Simulation summary

PdPt3Mo2 (Pmm2, No. 25), +2% biaxial strain in the (001) plane by vdW-DF2 -> cell volume per atom 17.1 Å³ per atom
Hf3SnO8 (P3m1, No. 156) by PET-MAD-S 1.6 (machine-learned potential) -> cell volume per atom 29.6 Å³ per atom
W2S3Se (Cm, No. 8) by GFN1-xTB (tight binding) -> cell volume per atom 17.3 Å³ per atom
Al3Cu2Ir (Fmm2, No. 42) by PBEsol -> cell volume per atom 13.8 Å³ per atom